Calculations on La3O3Cl (space group R-3) with DFT (r2SCAN) yield an electron mass (in the ab plane) of 2.0 m_e and an electron mass (along c) of 15 m_e. Calculations on CaAlIO6 (space group P-31c) with DFT (r2SCAN) yield an electron mass (in the ab plane) of 0.63 m_e and an electron mass (along c) of 1.1 m_e. Calculations on two-layer pseudowollastonite (monocalcium silicate) with DFT (r2SCAN) yield an electron mass (at 5° from a) of 0.49 m_e, an electron mass (along b) of 0.49 m_e and an electron mass (at 5° from the normal to the ab plane) of 0.50 m_e. Calculations on C8H20F6N4O6PRh2 (space group P-1) with r2SCAN+rVV10 yield an electron mass (at 3° from [110]) of 12 m_e.